DFT results

formula & symmetry & method & result \\
\hline
CrZn$_{15}$ intermetallic & P$\bar{6}$m2 & DFT-r2SCAN & 3d-projected local density of states at the Fermi level per eV per chromium atom 0.54; 3d-projected local density of states at the Fermi level per eV per zinc atom 0.006 \\
GeSn$_3$Te$_4$ & P4/mmm & r2SCAN+rVV10 & mean Bader basin volume V$_{Bader}$ of Sn 25.1 Å3; mean Bader basin volume V$_{Bader}$ of Ge 22.2 Å3; mean Bader basin volume V$_{Bader}$ of Te 36.4 Å3 \\
yttrium nickel boride (YNi$_2$B$_2$) & C2/c & DFT-r2SCAN & lightness (L*) 76; a* value -2; CIE 1976 b* coordinate 6; chroma (C*$_{ab}$) 6 \\
Hf4NbIn3 & P4/mmm & DFT-r2SCAN & average volume per atom 21.3 Å³ per atom \\